Computed values

vdW-DF-cx run on Al3NiIr2Y3 in P31m, neutral Y vacancy defect (Vac_Y), calculated in a cell of 27 atoms finished: electronic density of states near the Fermi level (within about 0.4 eV) = 0.620 states/eV per atom
HSE06 run on Si4C in Imm2, Ga substitutional on Si (Ga_Si) (site 2 of 5), 1 out of 40 finished: substitutional energy = 0.75 eV
HSE06 run on ZnBeS2, (010) film, roughly 7 Å in thickness, a {110} face of the cubic parent, outermost sulfur substituted with selenium finished: computed Eg^dir = 4.171 eV
MACE-MPA-0 (machine-learned potential) run on Rh3Ir7 in C2/m finished: mean atomic volume = 14.3 Å³ per atom
PBEsol+DMFT run on CrBr2 in P42/mnm, (001) surface, 3.7 Å film finished: max. long-lived d moment (PM state) = 4.002 μB, highest instantaneous on-site magnetic moment of the d electrons = 4.059 μB
PBEsol run on La2Mg2Sb2N in I4/mmm, (0 0 1) surface, slab thickness = 8.0 Å finished: WF = 2.01 eV
r2SCAN run on MnRbO2 in P-1 (remark: not the ground state) finished: heat of formation = -1.96 eV/atom
rev-vdW-DF2 run on Pd2CsF5 in C2/c, neutral F vacancy defect (Vac_F) (site 2 of 2), calculated in a cell of 32 atoms finished: electronic density of states near the Fermi level (within about 0.4 eV) = 0.397 states/eV per atom
optPBE-vdW run on La2WMoC3 in Cm finished: electronic density of states near the Fermi level (within about 0.4 eV) = 0.500 states/eV per atom
BEEF-vdW run on HgCs2ClBr3 in Immm, (1 0 0) surface, slab thickness = 10.9 Å (remark: doubtful: it includes the strain energy of another functional's geometry) finished: surface energy per unit area = 0.17 J/m²
PBEsol run on TiAg2MgS4 in I-4, P substitutional on S (P_S), 1 out of 16 (remark: doubtful: the moment doesn't fit the electron count, so bands are partly filled on this k-mesh) finished: total spin moment ms of the cell = 0.556 μB, largest local spin magnetic moment μ_spin = 0.120 μB
r²SCAN+rVV10 run on FeCuO3 in R-3, (0001) surface, 13.6 Å film (remark: not the ground state) finished: magnetization M = 0.60 μB/atom
HSE06 run on MoV3 in Cmcm, (0 1 0) surface, slab thickness = 4.2 Å (remark: doubtful: it includes the strain energy of another functional's geometry) finished: surface energy per unit area = 2.81 J/m²
r²SCAN+D3(BJ)-ATM run on AgSbS in Pnma, (100) surface, 6.2 Å film finished: conduction band minimum below the vacuum level = 4.36 eV
r²SCAN+SOC run on TlY2RbS4 in P-6m2, (11-20) surface, slab thickness = 4.0 Å (remark: doubtful: it includes the strain energy of another functional's geometry) finished: surface energy per unit area = 0.52 J/m²
PBEsol run on Ba3ZrCr2O9 in P-3m1, neutral Ba vacancy (site 1 of 2), 30-atom cell, from the pure elements finished: E_f = 6.73 eV
optB86b-vdW run on Sc2S3 in C2/c, (010) surface, 21.7 Å film finished: conduction band minimum below the vacuum level = 4.63 eV
vdW-DF-C09 run on CdLiKO2 in C2/m finished: me* = 0.37 m_e
HSE06 run on Na5Cl4Br in C2/m, (110) surface, 11.4 Å film finished: mean NN distance = 2.691 Å, film thickness measured between the outermost atomic centers = 10.58 Å, shortest interatomic distance = 2.547 Å
vdW-DF3-opt2 run on IrCaP in P213 (remark: doubtful: it includes the strain energy of another functional's geometry) finished: heat of formation = -1.00 eV/atom
HSE06 run on Si4CGe3 in P3m1, (11-20) surface, slab thickness = 5.5 Å (remark: doubtful: it includes the strain energy of another functional's geometry) finished: surface energy per unit area = 0.72 J/m²
HSE12 run on InAu6Hf in C2/m, neutral Au vacancy defect (Vac_Au) (next to 8 Au, 1 Hf and 3 In), calculated in a cell of 32 atoms finished: electronic density of states near the Fermi level (within about 0.4 eV) = 0.197 states/eV per atom
r2SCAN run on Pd4ScLa2Sb3 in C222, K substitutional on La (K_La), 1 out of 6 finished: a-axis lattice constant = 6.339 Å, length of lattice vector b = 6.344 Å, lattice parameter c = 11.33 Å, average of the 17 shortest interatomic distances from the doping site = 3.586 Å, change in average atomic volume = 0.337 %
r2SCAN run on ZnCu2SiSe3Te in Cm finished: a-axis lattice constant = 8.016 Å, length of lattice vector b = 7.939 Å, lattice parameter c = 6.885 Å, ρ_calc = 5.412 g/cm3, mean NN distance = 2.386 Å, average distance between Si and its 4 nearest neighbours = 2.372 Å
HISS run on Zn5Cd3S5Se3 in Cm, neutral Zn vacancy defect (Vac_Zn) (site 4 of 5), calculated in a cell of 32 atoms (remark: doubtful: the moment doesn't fit the electron count, so bands are partly filled on this k-mesh) finished: computed widest DOS gap near the Fermi level EF = 2.182 eV, computed energy gap between occupied and unoccupied states = 0.000 eV, total spin moment ms of the cell = 1.5 μB, largest local spin magnetic moment μ_spin = 0.318 μB
HSE06 run on Hg2MgSeTe2 in Cm finished: computed band gap = 0.81 eV
HSE06 run on MoTaN in P4/nmm, Mn substitutional on Ta (Mn_Ta), 1 out of 8 finished: electronic density of states near the Fermi level (within about 0.4 eV) = 0.204 states/eV per atom, electron spin polarization in an energy window around EF = 8.24 %, total spin moment ms of the cell = 4.581 μB, largest local spin magnetic moment μ_spin = 4.216 μB
HSE06 run on Co5MoTi6 in C2/m, Al substitutional on Co (Al_Co) (site 2 of 3), 1 out of 15 (remark: doubtful: the cells may be in different spin or electronic states, so their differences needn't come from the stated change) finished: electronic density of states near the Fermi level (within about 0.4 eV) = 0.377 states/eV per atom, total spin moment ms of the cell = 8.489 μB
r2SCAN run on PtNa2Se2 in Cmc21 finished: computed widest DOS gap near the Fermi level EF = 1.146 eV, computed energy gap between occupied and unoccupied states = 1.146 eV
r2SCAN run on Ba5Mg4Ga in P4/mmm, (101) surface, 8.1 Å film (remark: doubtful) finished: electronic density of states near the Fermi level (within about 0.2 eV) = 1.116 states/eV per atom
r²SCAN+rVV10 run on NiCoMo2Si2 in R3m, (11-20) surface, slab thickness = 5.8 Å finished: surface energy per unit area = 2.24 J/m²
PET-OMat-S (machine-learned potential) run on YB6 in Pm-3m, Sn substituting for Y, 1 in 8 finished: substitutional energy = 4.35 eV